First-principles data

Q: What does r²SCAN give for Mg2InSn2 (space group Cmmm)?
A: The real dielectric function ε1(633 nm) is -17 and the dielectric loss factor ε″ at 633 nm wavelength is 14.

Task: estimate the r²SCAN+rVV10 result for Ag2ZnGeTe4 (space group I-42m).
Answer: real dielectric function ε1(633 nm) 8.9 and dielectric loss factor ε″ at 633 nm wavelength 4.2

Q: What does r²SCAN give for Sc4CoAl3 (space group P4/mmm)?
A: The real dielectric function ε1(633 nm) is 4.1 and the dielectric loss factor ε″ at 633 nm wavelength is 23.

Q: What does r²SCAN give for V2Al3 (space group P4/m)?
A: The real dielectric function ε1(633 nm) is -0.01 and the dielectric loss factor ε″ at 633 nm wavelength is 17.

Task: estimate the r²SCAN result for LaAu2Zn (space group Pnma).
Answer: real dielectric function ε1(633 nm) -6.1 and dielectric loss factor ε″ at 633 nm wavelength 19

Q: What does r²SCAN give for YPd2GeSi (space group I4mm)?
A: The real dielectric function ε1(633 nm) is -5.0 and the dielectric loss factor ε″ at 633 nm wavelength is 11.

Task: estimate the r²SCAN result for Hf3CoPd2Al3 (space group P-62m).
Answer: real dielectric function ε1(633 nm) 10 and dielectric loss factor ε″ at 633 nm wavelength 30

Task: estimate the r²SCAN result for Ca6MgNi (space group R-3m).
Answer: real dielectric function ε1(633 nm) -9.0 and dielectric loss factor ε″ at 633 nm wavelength 4.7

Task: estimate the r²SCAN result for ScNb2Si2 (space group P4/mbm).
Answer: real dielectric function ε1(633 nm) 8.1 and dielectric loss factor ε″ at 633 nm wavelength 24

Q: What does r²SCAN give for Ba3Gd2O7 (space group I4/mmm)?
A: The real dielectric function ε1(633 nm) is -0.62 and the dielectric loss factor ε″ at 633 nm wavelength is 0.78.

Task: estimate the r²SCAN result for Ba3Ni4In4 (space group I-43m).
Answer: real dielectric function ε1(633 nm) -4.0 and dielectric loss factor ε″ at 633 nm wavelength 17

Task: estimate the r²SCAN result for MgInGa14 (space group Amm2).
Answer: real dielectric function ε1(633 nm) -48 and dielectric loss factor ε″ at 633 nm wavelength 24

Q: What does r²SCAN give for TaOs3Be8 (space group P3m1)?
A: The real dielectric function ε1(633 nm) is 4.2 and the dielectric loss factor ε″ at 633 nm wavelength is 26.

Task: estimate the r²SCAN+rVV10 result for Nb2PtSe2S4 (space group C2/m).
Answer: real dielectric function ε1(633 nm) 12 and dielectric loss factor ε″ at 633 nm wavelength 5.6

Task: estimate the r²SCAN result for Pt2ZrGa (space group P63/mmc).
Answer: real dielectric function ε1(633 nm) 8.0 and dielectric loss factor ε″ at 633 nm wavelength 10

Q: What does r²SCAN give for Ta6MoCr (space group I4/mmm)?
A: The real dielectric function ε1(633 nm) is -0.53 and the dielectric loss factor ε″ at 633 nm wavelength is 18.

Task: estimate the r²SCAN result for Hf3Ir2Zn (space group P4/mmm).
Answer: real dielectric function ε1(633 nm) -3.6 and dielectric loss factor ε″ at 633 nm wavelength 20

Task: estimate the r²SCAN result for URu4B4 (space group I41/acd).
Answer: real dielectric function ε1(633 nm) 7.5 and dielectric loss factor ε″ at 633 nm wavelength 32

Task: estimate the r²SCAN result for Ti6AuSb2 (space group P-62m).
Answer: real dielectric function ε1(633 nm) -1.6 and dielectric loss factor ε″ at 633 nm wavelength 21

Task: estimate the r²SCAN+rVV10 result for TaS5 (space group P21/m).
Answer: real dielectric function ε1(633 nm) 9.1 and dielectric loss factor ε″ at 633 nm wavelength 6.3

Q: What does r²SCAN give for La2Zn2Al (space group Cmmm)?
A: The real dielectric function ε1(633 nm) is -3.6 and the dielectric loss factor ε″ at 633 nm wavelength is 20.

Task: estimate the r²SCAN result for Ba2Sr2Au3 (space group I213).
Answer: real dielectric function ε1(633 nm) -10 and dielectric loss factor ε″ at 633 nm wavelength 8.3

Q: What does r²SCAN give for Sc6Ru5Zn (space group Immm)?
A: The real dielectric function ε1(633 nm) is 0.22 and the dielectric loss factor ε″ at 633 nm wavelength is 14.

Task: estimate the r²SCAN result for MgNiGe3 (space group Cmmm).
Answer: real dielectric function ε1(633 nm) 1.5 and dielectric loss factor ε″ at 633 nm wavelength 21

Task: estimate the r²SCAN result for TiIrGe (space group P-62c).
Answer: real dielectric function ε1(633 nm) 12 and dielectric loss factor ε″ at 633 nm wavelength 28

Q: What does r²SCAN give for Zr6PtAl2 (space group P-62m)?
A: The real dielectric function ε1(633 nm) is 4.1 and the dielectric loss factor ε″ at 633 nm wavelength is 23.

Q: What does r²SCAN give for Sr2Pt2In (space group Immm)?
A: The real dielectric function ε1(633 nm) is -2.2 and the dielectric loss factor ε″ at 633 nm wavelength is 11.

Task: estimate the r²SCAN result for BiPdPtO6 (space group P-31c).
Answer: real dielectric function ε1(633 nm) 7.7 and dielectric loss factor ε″ at 633 nm wavelength 5.5

Task: estimate the r²SCAN result for LaAl2 (space group P6/mmm).
Answer: real dielectric function ε1(633 nm) 4.3 and dielectric loss factor ε″ at 633 nm wavelength 16

Q: What does r²SCAN give for Hf4Se5S (space group C2/m)?
A: The real dielectric function ε1(633 nm) is 8.8 and the dielectric loss factor ε″ at 633 nm wavelength is 20.

Q: What does r²SCAN give for La2Au4Zn3Sn (space group P-4m2)?
A: The real dielectric function ε1(633 nm) is -12 and the dielectric loss factor ε″ at 633 nm wavelength is 18.

Q: What does r²SCAN give for CaPd4Au8 (space group I4/mmm)?
A: The real dielectric function ε1(633 nm) is -3.4 and the dielectric loss factor ε″ at 633 nm wavelength is 14.